{"compound": "Au2BaS4Sn", "space_group": "I222", "system": "Cl(S), 1 of 16 replaced", "method": "TM", "net spin magnetic moment per cell [μB]": 1, "largest atomic spin magnetic moment [μB]": 0.248}
{"compound": "PdNb2S6", "space_group": "C2/m", "system": "Cl substituting for S (site 1 of 3), 1 in 18", "method": "r2SCAN meta-GGA", "remark": "doubtful: it includes the strain energy of another functional's geometry", "ΔE_sub [eV]": -0.37}
{"compound": "In2IrO6 (001)", "space_group": "P4_2/mnm", "system": "d_slab = 4.9 Å", "method": "HSE06 hybrid DFT", "remark": "doubtful", "computed band gap [eV]": 0.81}
{"compound": "CaMg3O4", "space_group": "Pmmm", "system": "neutral V(O) (site 2 of 3), periodic cell with 32 atoms", "method": "HSE06 hybrid DFT", "computed width of the largest electronic gap close to E_F [eV]": 3.558, "computed energy gap between occupied and unoccupied states [eV]": 3.558}
{"compound": "La2Zn3Al6", "space_group": "P-62m", "system": "(10-10) surface, 20.1 Å film", "method": "HSE06 hybrid DFT", "remark": "doubtful: it includes the strain energy of another functional's geometry", "surface energy σ [J/m2]": 1.35}
{"compound": "InLaPdPt", "system": "slab cut parallel to the (10-10) plane, around 8 angstroms thick, outermost lanthanum swapped out for yttrium", "method": "r2SCAN meta-GGA", "computed band gap [eV]": 0.00}
{"compound": "S3Se5Sn8", "space_group": "P1", "method": "rev-vdW-DF2", "mean atomic volume [Å^3/atom]": 26.2}
{"compound": "MoNb11", "space_group": "C2/m", "system": "neutral V(Nb) (site 4 of 5), periodic cell with 36 atoms", "method": "HSE06 hybrid DFT", "N(E) within ~0.4 eV of E_F [states/eV per atom]": 1.083}
{"compound": "As3In4Sb", "space_group": "P-4m2", "system": "Sn(As) (site 2 of 2), 1 of 12 replaced", "method": "r²SCAN+D3(BJ)", "ΔE_sub [eV]": 1.47}
{"compound": "IrLaNi2 (11-20)", "space_group": "R3m", "system": "d_slab = 4.2 Å", "method": "rMS-RPBEl", "N(E) within ~0.2 eV of E_F [states/eV per atom]": 1.222}
{"compound": "Au6Bi2Ge", "space_group": "P-3m1", "method": "DFT-LDA", "remark": "doubtful: it includes the strain energy of another functional's geometry", "E_f [eV atom⁻¹]": 0.03}
{"compound": "AsCoNi", "space_group": "Pnma", "method": "r²SCAN+rVV10", "N(E) within ~0.4 eV of E_F [states/eV per atom]": 0.581}
{"compound": "Sr2Bi2O2Te3", "space_group": "C2/m", "system": "neutral O vacancy, 27-atom cell", "method": "HSE06 hybrid DFT", "computed width of the largest electronic gap close to E_F [eV]": 0.948, "computed energy gap between occupied and unoccupied states [eV]": 0.948}
{"compound": "Co3PdFe", "space_group": "Cmcm", "method": "r2SCAN meta-GGA", "N(E) within ~0.4 eV of E_F [states/eV per atom]": 0.802, "spin polarisation near the Fermi level [%]": -66.76, "largest atomic spin magnetic moment [μB]": 3.019}
{"compound": "Zr2TiGeO8", "space_group": "Imm2", "system": "(100) surface, 9.9 Å film", "method": "HSE06 hybrid DFT", "computed band gap [eV]": 3.25}
{"compound": "Ni5Si2", "space_group": "Cccm", "method": "PET-OMat-S (machine-learned potential)", "mean atomic volume [Å^3/atom]": 11.1}
{"compound": "CdPd3PtZn", "space_group": "I4/mmm", "method": "DFT (PBEsol)", "E_f [eV atom⁻¹]": -0.31}
{"compound": "Hf2Ge", "space_group": "I4/mcm", "system": "W substituting for Ge, 1 in 8", "method": "r2SCAN meta-GGA", "ΔE_sub [eV]": 3.69}
{"compound": "HfO9Sr3V2", "space_group": "P-3m1", "system": "neutral Vac(O) (next to 2 V), periodic cell with 30 atoms", "method": "DFT (PBEsol)", "N(E) within ~0.4 eV of E_F [states/eV per atom]": 0.297, "spin polarisation near the Fermi level [%]": 65.95, "net spin magnetic moment per cell [μB]": 5.923, "largest atomic spin magnetic moment [μB]": 1.129}
{"compound": "As2Ba2Mn2O", "space_group": "C2/m", "system": "F(O), 1 of 4 replaced", "method": "r²SCAN+rVV10", "computed width of the largest electronic gap close to E_F [eV]": 1.117, "computed energy gap between occupied and unoccupied states [eV]": 0.000}
{"compound": "AuAg", "space_group": "Pmma", "system": "(001) surface, 5.0 Å film", "method": "r2SCAN meta-GGA", "remark": "doubtful", "work function φ [eV]": 4.91}
{"compound": "BaLi2SSe3Si", "space_group": "Cm", "system": "Cl(Se) (site 1 of 2), 1 of 12 replaced", "method": "AM05", "net spin magnetic moment per cell [μB]": 0.998, "largest atomic spin magnetic moment [μB]": 0.246}
{"compound": "B1 HfN", "method": "HISS", "N(E) within ~0.4 eV of E_F [states/eV per atom]": 0.233}
{"compound": "Nb2O8ScY", "space_group": "I-4", "method": "LAK", "remark": "doubtful: it includes the strain energy of another functional's geometry", "E_f [eV atom⁻¹]": -3.51}
{"compound": "Ga5InSc6", "space_group": "Immm", "system": "neutral Sc(Ga) (site 2 of 3), supercell size: 24 atoms, reference: pure elements", "method": "WC", "remark": "doubtful: it includes the strain energy of another functional's geometry", "formation energy [eV]": 0.73}
{"compound": "BaSr2Ga2Si2", "system": "(010) film, about 12 Å thick (on the ordered crystal's own axes), with Na for the outermost Ba", "method": "r2SCAN meta-GGA", "N(E) within ~0.2 eV of E_F [states/eV per atom]": 0.364}
{"compound": "Al3Ga3Y2", "space_group": "R-3m", "system": "neutral Y(Ga), periodic cell with 32 atoms", "method": "r2SCAN meta-GGA", "mean radial shift ⟨Δr⟩ of the defect's first neighbours (negative if inward) [Å]": 0.064, "greatest distance moved by any host atom [Å]": 0.564}
{"compound": "CGe3Si4", "space_group": "P3m1", "method": "DFT (PBEsol)", "N(E) within ~0.2 eV of E_F [states/eV per atom]": 0.145}
{"compound": "NaS2Sc (11-20)", "space_group": "R-3m", "system": "d_slab = 3.7 Å", "method": "r2SCAN meta-GGA", "ionization potential (IP) [eV]": 6.09}
{"compound": "Cr3Pt5", "space_group": "Cmmm", "method": "DFT (PBEsol)", "remark": "doubtful", "N(E) within ~0.4 eV of E_F [states/eV per atom]": 0.939, "spin polarisation near the Fermi level [%]": 37.90, "shear modulus (VRH average) [GPa]": 132.5, "isotropic Young's modulus in the Voigt–Reuss–Hill (VRH) scheme [GPa]": 336.0, "largest atomic spin magnetic moment [μB]": 2.570, "Poisson's ratio (Voigt–Reuss–Hill average)": 0.268}
{"compound": "AgAu6", "space_group": "P4/mmm", "method": "HSEsol", "N(E) within ~0.4 eV of E_F [states/eV per atom]": 0.205}
{"compound": "Co4RuZr5 (110)", "space_group": "P4/mmm", "system": "d_slab = 6.7 Å", "method": "DFT (PBEsol)", "surface energy σ [J/m2]": 1.87}